Computed values

[optB88-vdW//rev-vdW-DF2] SiBrI(ads) → SiI(ads) + Br(ads) on tetragonal MoSi2(110) (Mo/Si termination) (remark: the same calculation in rev-vdW-DF2 missed its lab check; no saddle, as the path falls straight to the products): ΔE_max of the proposed path vs. adsorbed reactant = 0.02 eV
[r2SCAN+rVV10//rev-vdW-DF2] reaction NiCp(NO)* → Ni(NO)* + (Cp)* on Al-terminated NiAl(100) (remark: the same calculation in rev-vdW-DF2 missed its lab check; an adsorbate's ring lies on the surface, and has nearly left its metal; it probably has a faster way to split; no saddle, and the path may rise further): ΔE_max of the proposed path vs. adsorbed reactant = 0.43 eV